Within r2SCAN meta-GGA, a C$_{N}$ center (site 1 of 4) in gallium aluminum nitride (GaAl$_6$N$_7$) [Imm2] (with 7.14% carbon) is found to have a net spin moment of the cell of 0.997 μB and a largest spin moment on one atom of 0.342 μB.
A neutral F$_{i}$ center in cesium chromium telluride (CsCrTe$_2$) [R3m] (28 atoms per supercell) was studied in r2SCAN meta-GGA, where its net spin moment of the cell equals 20.02 μB and its largest spin moment on one atom equals 3.421 μB.